Calculated properties

Compound, Symmetry, System, Method, Remark, Result
rhombohedral KLi2As(11-20) surface, "R-3m, No. 166", 11.0 Å film, TASK, -, computed Eg^dir 2.363 eV
CoRhF6, R-3, "(11-20) surface, 5.0 Å film", r2SCAN+rVV10, -, valence band maximum below the vacuum level 7.82 eV
PNO, Cc, "As substituting for N, 6.25% As", DD-r2SCANH, -, computed max. energy gap near EF 6.266 eV; computed electronic gap between occupied and empty levels 6.266 eV
orthorhombic Ti3B3N, "Cmcm, No. 63", -, r2SCAN+D3(BJ)-ATM, -, computed VBM–CBM gap 0.00 eV
tetragonal HfZr2CN2, "I4/mmm, No. 139", -, HSE06, -, electronic DOS in a window of about ±0.4 eV centered on the Fermi energy 0.208 states/eV per atom
Fe2RhAu, I4/mmm, "(100) surface, 3.8 Å film", AM05, -, E_vac − EF 4.52 eV
tetragonal BaMnIrAs2(100) surface, "I-4m2, No. 119", 3.9 Å film, r2SCAN, not the ground state, surface energy γ 0.78 J m-2
rhombohedral Ti3Nb2Al2, "R-3m, No. 166", -, rev-vdW-DF2, doubtful: it includes the strain energy of another functional's geometry, formation enthalpy -0.22 eV/atom
tetragonal CoGa2(100) surface, "I4/mmm, No. 139", 5.9 Å film, HSE06, -, electronic DOS in a window of about ±0.2 eV centered on the Fermi energy 0.388 states/eV per atom
BeHgZn2Te4, I-4, "Ga substituting for Zn (site 2 of 2), 1 in 10", r2SCAN+D3(BJ)-ATM, -, substitution energy 1.34 eV
tetragonal NbWMo3(100) surface, "I4mm, No. 107", 11.1 Å film, rev-vdW-DF2, -, E_vac − EF 3.78 eV
Fr2PoCl4Br2, I4/mmm, "(100) surface, 7.7 Å film", HSE12, -, valence band maximum below the vacuum level 7.59 eV
rhombohedral Sn2Ge3Se2Te3, "R3m, No. 160", "Va(Ge)^{×} (site 3 of 3), 40-atom cell, from the pure elements", r2SCAN+SOC, doubtful: it includes the strain energy of another functional's geometry, energy of formation -0.21 eV
tetragonal CaPtCuGa2, "I-4m2, No. 119", -, PBEsol, -, softest optical mode frequency at q = 0 (negative if unstable) 68.78 1/cm
TaAu5, Amm2, "(010) surface, 4.2 Å film", HSE06, doubtful: it includes the strain energy of another functional's geometry, surface energy γ 1.21 J m-2
LaAuSi, P-6m2, "(11-20) surface, 10.8 Å film", r2SCAN+D3(BJ), doubtful: it includes the strain energy of another functional's geometry, surface energy γ 1.52 J m-2